Calculated properties

gaseous NbF5(NMe3) (name: pentafluoro(trimethylamine)niobium) was studied in r2SCAN-D4//ωB97X-D3(BJ) (remark: not checked against measurements), where its vertical ionization energy equals 10.68 eV, its adiabatic ionization energy (the cation is in loosely held pieces) equals 8.42 eV, its vertical electron affinity equals 0.54 eV, its adiabatic electron affinity equals 1.07 eV and its anion vertical detachment energy equals 1.58 eV. Within PBE0-D3(BJ)//ωB97X-D3(BJ), gaseous Nb(tBu)Cl4 (name: (tert-butyl)tetrachloroniobium) (remark: not checked against measurements) is found to have a vertical ionization energy of 9.50 eV, an adiabatic ionization energy (the cation is in loosely held pieces) of 7.47 eV, a vertical electron affinity of 2.39 eV, an adiabatic electron affinity of 2.73 eV and an anion vertical detachment energy of 2.95 eV. gaseous ScH(tBu)2 (name: bis(tert-butyl)hydridoscandium) was studied in PBE0-D3(BJ)//ωB97X-D3(BJ) (remark: not checked against measurements), where its vertical ionization energy equals 7.13 eV, its adiabatic ionization energy equals 6.53 eV, its adiabatic electron affinity (the anion is rearranged) equals 0.53 eV and its anion vertical detachment energy (the anion is rearranged) equals 0.88 eV. Within ωB97M-V//ωB97X-D3(BJ), gaseous Sb(NCO)3 (name: tris(isocyanato)antimony) (remark: not checked against measurements) is found to have a vertical ionization energy of 10.67 eV, an adiabatic ionization energy of 10.05 eV, a vertical electron affinity of 0.42 eV, an adiabatic electron affinity of 1.89 eV and an anion vertical detachment energy of 3.84 eV. Within r2SCAN-D4//ωB97X-D3(BJ), gaseous YCl2(NiPr2) (name: dichloro(diisopropylamido)yttrium) (remark: not checked against measurements) is found to have a vertical ionization energy of 7.71 eV, an adiabatic ionization energy of 7.32 eV, an adiabatic electron affinity (the anion is rearranged) of 0.96 eV and an anion vertical detachment energy (the anion is rearranged) of 1.27 eV. gaseous Mo(vtms)(CO)4 (name: tetracarbonyl(vinyltrimethylsilane)molybdenum) was studied in PBE0-D3(BJ)//ωB97X-D3(BJ) (remark: not checked against measurements; a structure keeps a stray imaginary mode), where its vertical ionization energy equals 7.63 eV, its adiabatic ionization energy equals 7.37 eV, its vertical electron affinity equals 0.70 eV and its adiabatic electron affinity equals 1.63 eV. gaseous SbCl3(py) (name: trichloro(pyridine)antimony) was studied in r2SCAN-D4//ωB97X-D3(BJ) (remark: not checked against measurements), where its vertical ionization energy equals 8.97 eV, its adiabatic ionization energy equals 8.44 eV, its vertical electron affinity equals 0.54 eV, its adiabatic electron affinity (the anion is in loosely held pieces) equals 1.71 eV and its anion vertical detachment energy (the anion is in loosely held pieces) equals 3.65 eV. gaseous CrO2(OEt)2 (name: diethoxodioxochromium) was studied in PBE0-D3(BJ)//ωB97X-D3(BJ) (remark: not checked against measurements; the double hybrid and the other functionals disagree), where its vertical ionization energy equals 10.09 eV, its vertical electron affinity equals 1.79 eV, its adiabatic electron affinity equals 2.62 eV and its anion vertical detachment energy equals 3.39 eV. gaseous SeCl(NEt2) (name: chloro(diethylamido)selenium) was studied in B2GP-PLYP-D3(BJ)//ωB97X-D3(BJ) (remark: not checked against measurements), where its vertical ionization energy equals 8.49 eV, its adiabatic electron affinity (the anion is in loosely held pieces) equals 1.76 eV and its anion vertical detachment energy (the anion is in loosely held pieces) equals 4.20 eV. gaseous Mg(SiMe3)Cl (name: chloro(trimethylsilyl)magnesium) was studied in B2GP-PLYP-D3(BJ)//ωB97X-D3(BJ) (remark: not checked against measurements), where its vertical ionization energy equals 8.51 eV, its adiabatic ionization energy equals 7.83 eV, its adiabatic electron affinity equals 0.60 eV and its anion vertical detachment energy equals 1.22 eV. Within r2SCAN-D4//ωB97X-D3(BJ), gaseous GaCl2(NiPr2) (name: dichloro(diisopropylamido)gallium) (remark: this method's mean absolute error is over its lab check's limit) is found to have a vertical ionization energy of 8.14 eV. Within B2GP-PLYP-D3(BJ)//ωB97X-D3(BJ), gaseous Sb(OH)(OiPr)2 (name: hydroxodiisopropoxoantimony) (remark: not checked against measurements) is found to have a vertical ionization energy of 9.65 eV, an adiabatic ionization energy of 8.99 eV, an adiabatic electron affinity of 0.33 eV and an anion vertical detachment energy of 1.92 eV. Within B2GP-PLYP-D3(BJ)//ωB97X-D3(BJ), gaseous Ti(OMe)4(AsH3) (name: (arsine)tetramethoxotitanium) (remark: not checked against measurements) is found to have a vertical ionization energy of 9.59 eV, an adiabatic ionization energy (the cation is in loosely held pieces) of 7.08 eV, an adiabatic electron affinity (the anion is in loosely held pieces) of 0.27 eV and an anion vertical detachment energy (the anion is in loosely held pieces) of 1.12 eV. Within r2SCAN-D4//ωB97X-D3(BJ), gaseous Hf(GeH3)(NMe2)3 (name: tris(dimethylamido)(germyl)hafnium) (remark: not checked against measurements) is found to have a vertical ionization energy of 7.37 eV and an adiabatic ionization energy of 7.24 eV. Within r2SCAN-D4//ωB97X-D3(BJ), gaseous MnCp(CO)(CNMe) (name: carbonyl(cyclopentadienyl)(methyl isocyanide)manganese) (remark: not checked against measurements; a ground state's spin is unsure; this method's vertical and adiabatic electronic energies are in an impossible order, so at least one is poor) is found to have a vertical ionization energy of 6.25 eV and an adiabatic ionization energy of 6.63 eV. Within CCSD(T)//ωB97X-D3(BJ), gaseous C2F5CH=CH2 (name: 3,3,4,4,4-pentafluoro-1-butene) is found to have a vertical ionization energy of 11.50 eV and an adiabatic ionization energy of 11.07 eV. Within ωB97M-V//ωB97X-D3(BJ), gaseous NbF5(SMe2) (name: (dimethyl sulfide)pentafluoroniobium) (remark: not checked against measurements) is found to have a vertical ionization energy of 10.43 eV, an adiabatic ionization energy (the cation is in loosely held pieces) of 9.12 eV, a vertical electron affinity of 0.83 eV, an adiabatic electron affinity of 1.62 eV and an anion vertical detachment energy of 2.24 eV. Within PBE0-D3(BJ)//ωB97X-D3(BJ), gaseous VCp(OH) (name: (cyclopentadienyl)(hydroxo)vanadium) (remark: not checked against measurements) is found to have a vertical ionization energy of 7.02 eV and an adiabatic ionization energy of 6.87 eV.